Simulation summary

With GFN1-xTB (tight binding), we obtain for CuPt-ordered Ga0.5Al0.5As (biaxially strained by +1.2% in the (0001) plane) a volume of 23 A^3/atom. With LAK, we obtain for NiSi2 (Fm-3m) (+2.4% uniaxial strain along [001], other dimensions held) an electronic density of states near the Fermi level (within about 0.2 eV) of 0.275 states/eV per atom, a mean magnitude of the group velocity on the Fermi surface of 6.754 10⁵ m/s, a strain energy per atom of 5.022 meV/atom and a uniaxial tensile stress (negative in compression) of 4.329 GPa. With PBE0, we obtain for trigonal In3P2As (P3m1) a computed minimum vertical band gap of 1.861 eV. Calculations on cubic ErMg (Pm-3m) with DFT-r2SCAN yield an electronic density of states near the Fermi level (within about 0.2 eV) of 2.414 states/eV per atom, a mean magnitude of the group velocity on the Fermi surface of 1.499 10⁵ m/s, a spin polarization around the Fermi energy of -56.23 % and a highest spin magnetic moment among all atomic sites of 2.782 Bohr magnetons.